First-principles data

monoclinic LaAgO2 [P2/c] by DFT-HSE06 -> cell volume per atom 18.3 Å3/atom